Calculated properties

GW (G0W0@PBEsol) predicts that a neutral Se-on-S antisite (site 2 of 2) in Cd6S2SeTe3 [Cm] (36-atom cell) has a calculated widest gap near the Fermi level of 0.873 eV and a calculated gap between filled and empty levels of 0.873 eV.
DFT-HSE06 predicts that a neutral Se antisite on the S site (site 3 of 5) in CdZn5S5Se [#8] (36-site supercell) has a calculated widest gap near the Fermi level of 2.529 eV and a calculated gap between filled and empty levels of 2.529 eV.
DFT-HSE06 gives Cd3Hg3Zn2Se8 [#35] a calculated widest gap near the Fermi level of 0.975 eV and a calculated gap between filled and empty levels of 0.975 eV.
Hartree-Fock predicts that Pb substituting for Na (site 1 of 3) in Na2UF6 [P-3] (1 in 8) has a calculated widest gap near the Fermi level of 6.583 eV and a calculated gap between filled and empty levels of 6.583 eV.
HISS gives Sb replacing P (site 2 of 2) in Al3NPAs [#1] (1 out of 8) (remark: doubtful: the cell isn't fully relaxed) a calculated widest gap near the Fermi level of 0.474 eV and a calculated gap between filled and empty levels of 0.474 eV.
MN15 predicts that SnZrCl6 [#148] has a calculated widest gap near the Fermi level of 5.209 eV and a calculated gap between filled and empty levels of 5.209 eV.
DSH gives Hf substituting for Zn in Cu2ZnSnS4 [I-4] (1 in 5) (remark: doubtful) a calculated widest gap near the Fermi level of 1.229 eV.
DFT-HSE06 gives Bi replacing Pb in potassium metaplumbate [#36] (1 out of 6) a calculated widest gap near the Fermi level of 1.477 eV, a calculated gap between filled and empty levels of 0.858 eV, a net spin moment of the cell of 1 μB and a largest spin moment on one atom of 0.205 μB.
DFT (LDA) predicts that a neutral Rb-site vacancy in RbPt2Se3 [#166] (24-site supercell) has a calculated widest gap near the Fermi level of 0.895 eV and a calculated gap between filled and empty levels of 0.000 eV.
DFT-HSE06 predicts that a neutral N vacancy (next to 6 Sc) in ScInN2 [Pmmm] (24-atom cell) has a calculated widest gap near the Fermi level of 1.213 eV and a calculated gap between filled and empty levels of 0.000 eV.
HSE12 gives a neutral Se-site vacancy (next to 3 Sb) in a sheet of InSbSSe2 (35-site supercell) a calculated widest gap near the Fermi level of 1.440 eV and a calculated gap between filled and empty levels of 1.440 eV.
HISS gives 3R-moly disulfide [#160] a calculated widest gap near the Fermi level of 1.461 eV and a calculated gap between filled and empty levels of 1.461 eV.
DFT-HSE06 gives Mg4SnSiO8 [#12] a calculated widest gap near the Fermi level of 5.001 eV and a calculated gap between filled and empty levels of 5.001 eV.
HISS gives a 2D sheet of HfZrSSe3 a calculated widest gap near the Fermi level of 1.762 eV and a calculated gap between filled and empty levels of 1.762 eV.
HISS gives P replacing Si in a sheet of carborundum (with 4.17% phosphorus) a calculated widest gap near the Fermi level of 2.343 eV, a calculated gap between filled and empty levels of 1.190 eV, a net spin moment of the cell of 1 μB and a largest spin moment on one atom of 0.177 μB.
DFT (LDA) gives Br replacing S in 3R β-CuCNS (1 out of 8) a calculated widest gap near the Fermi level of 1.047 eV and a calculated gap between filled and empty levels of 0.000 eV. When CuCNS (β, R3m) is measured, the optical gap is 3.6 eV (p-type, absorption edge at 345 nm, diffuse reflectance).